First-principles data

At the PBEsol level, a neutral Zn-site vacancy in ZnZr4GeC2 (P-6m2) (32-atom cell) shows a density of states within about 0.4 eV of the Fermi energy of 0.513 states/eV per atom.